Simulation summary

formula & space group & system & method & formation energy [eV/atom] \\
\hline
SrMg2P2O8 & P-3, trigonal & - & r²SCAN & -2.9 \\
MnKTe2 & I-4m2, tetragonal & - & r2SCAN+rVV10 & -0.7 \\
TlPdY & P-62m, hexagonal & - & r²SCAN & -0.7 \\
SnLi2Se3 & Cc, monoclinic & - & GGA-PBE & -0.8 \\
Li4Y2GaSi & Pmma & - & GGA-PBE & -0.4 \\
FeKO3 & P6_3/mmc, hexagonal & - & r2SCAN+U & -1.3 \\
Ni2KF6 & P4/mmm, tetragonal & - & r2SCAN+U & -2.3 \\
TaZrO3F3 & R3, rhombohedral & non-spin-polarized & r²SCAN & -3.6 \\
Ru2BaO6 & F222, orthorhombic & - & r2SCAN+rVV10 & -1.6 \\
WNi2ZnO6 & R3, rhombohedral & - & r2SCAN+U & -1.7 \\
V6SeS11 & P31m, trigonal & - & r2SCAN+rVV10 & -1.0 \\
PdTlBr3 & Pbam, orthorhombic & - & r2SCAN+rVV10 & -0.6 \\
Mn4CsAsS3 & I4mm, tetragonal & - & r²SCAN & -1.0 \\
lithium gallate & Fd-3m, cubic & - & r²SCAN & -2.2 \\
FeLi4O5 & P-1, triclinic & - & r2SCAN+U & -1.7 \\
CaBa2F6 & P-62m, hexagonal & - & r²SCAN & -4.1 \\
Ir5CrSc2B2 & P4/mbm, tetragonal & - & GGA-PBE & -0.7 \\
Zr4EuS5 & R-3m, rhombohedral & - & r²SCAN & -1.7 \\
Ir2RuB2 & P-6m2, hexagonal & - & r²SCAN & -0.2 \\
BeLu2Se4 & Fd-3m, cubic & - & r2SCAN+rVV10 & -1.7 \\
ZrTiCl2 & P3m1 & - & rev-vdW-DF2 & -1.3 \\
TlFr4IBr4 & P4mm, tetragonal & - & r2SCAN+rVV10 & -1.7 \\
potassium aluminum molybdate & P-3m1, trigonal & - & r²SCAN & -2.4 \\
gamma-Nb4N3 & - & - & r2SCAN+rVV10 & -1.2 \\
ZnRb2SiTe4 & I-42m, tetragonal & - & r²SCAN & -0.7 \\
Li2GdGaSe4 & I-42m & - & r2SCAN+rVV10 & -1.4 \\
SrMnO2 & P21/m & - & r2SCAN+U & -2.4 \\
TaTlTe3 & P6_3/mmc, hexagonal & - & r²SCAN & -0.3 \\
TcTaHf2 & P4mm, tetragonal & - & r2SCAN+rVV10 & -0.2 \\
Pd3K2S4 & Fmmm, orthorhombic & - & HSE & -0.9 \\
Fe6Na3O10 & P1, triclinic & - & r2SCAN+U & -1.7 \\
Li2Ni3CuGe2 & R3m & - & r²SCAN & -0.3 \\